Simulation summary

## LaLuO3 (P63/mmc)
MACE-MPA-0 (machine-learned potential) results
volume: 16.2 Å³/atom